PBEsol predicts that a Eu_Sr center (next to 4 Rh and 4 Si) in Rh₂Sr₂GeSi (P4mm) (substituted fraction x = 1/8) has a cell length a of 4.094 Å, a c lattice constant of 8.284 Å, an average distance from the impurity site to the 8 nearest atoms of 3.162 Å and a lattice volume change on a per-atom basis of -1.949 %.

r²SCAN gives Y₂SiS (I4₁/amd) a cell length a of 5.705 Å and a c lattice constant of 11.45 Å.

r²SCAN predicts that Ge substituting for Si in ZrPd2Si2 (I4/mmm) (1 in 10) has a cell length a of 3.940 Å, a c lattice constant of 10.25 Å, an average distance from the impurity site to the 5 nearest atoms of 2.467 Å and a lattice volume change on a per-atom basis of 0.713 %.

r²SCAN gives La2Rh4GaSn3 (C222) a cell length a of 6.307 Å, a cell length b of 6.309 Å and a c lattice constant of 10.63 Å.